Compound, Space group, Case, Functional, Result
half-Heusler MgCuSn, -, -, DFT-PBEsol, density of electronic states g(E) within roughly 0.2 eV on either side of the Fermi level 0.342 states/eV per atom; average electron speed at the Fermi level 9.971 10⁵ m/s; unscreened plasma energy averaged over polarisation directions 7.034 eV; orientationally averaged ρλ figure of merit 10.70 10⁻¹⁶ Ω m²
Sn3Si6C, Imm2, at 1 gigapascals, HSE03, density of electronic states g(E) within roughly 0.2 eV on either side of the Fermi level 0.108 states/eV per atom
ZrPt2S2Te4, P3m1, +1.5% biaxial strain in the (0001) plane, optB88-vdW, density of electronic states g(E) within roughly 0.2 eV on either side of the Fermi level 0.476 states/eV per atom; ΔE vs. the undeformed cell 4.186 meV atom⁻¹; mean biaxial stress (tension positive) 1.678 GPa
LaIrAs2, R-3m, -, optB88-vdW, density of electronic states g(E) within roughly 0.2 eV on either side of the Fermi level 0.067 states/eV per atom
CaAu2Sn2, I4/mmm, -, DFT-r2SCAN, density of electronic states g(E) within roughly 0.2 eV on either side of the Fermi level 0.319 states/eV per atom
Pt3In, P63/mmc, -, DFT (LDA), density of electronic states g(E) within roughly 0.2 eV on either side of the Fermi level 0.810 states/eV per atom; total energy with respect to the Pm-3m structure 49.99 meV atom⁻¹
CaAg5Ga, I-4m2, -, DFT-PBEsol, density of electronic states g(E) within roughly 0.2 eV on either side of the Fermi level 0.363 states/eV per atom; shear modulus (VRH average) 19.78 GPa; E_VRH 55.16 GPa; C11 104.3 GPa; C12 87.00 GPa; C13 60.94 GPa
MnZnSi, I4/mmm, -, DFT-HSE06, density of electronic states g(E) within roughly 0.2 eV on either side of the Fermi level 0.401 states/eV per atom; spin polarization near the Fermi level -34.45 %; maximum local spin moment 3.879 μB
MgNiP, P4/nmm, -, DFT-r2SCAN, density of electronic states g(E) within roughly 0.2 eV on either side of the Fermi level 0.505 states/eV per atom; shear modulus (VRH average) 62.28 GPa; E_VRH 158.8 GPa; C11 197.5 GPa; C12 60.27 GPa; C13 83.72 GPa
MoRuAu, I4mm, -, HSE12s, density of electronic states g(E) within roughly 0.2 eV on either side of the Fermi level 0.765 states/eV per atom; average electron speed at the Fermi level 3.032 10⁵ m/s
Ti3S3Se2Te, R3, -, r2SCAN+D3(BJ), density of electronic states g(E) within roughly 0.2 eV on either side of the Fermi level 0.258 states/eV per atom
BaMg4Ge2Si, P4/mmm, -, DFT-HSE06, density of electronic states g(E) within roughly 0.2 eV on either side of the Fermi level 0.098 states/eV per atom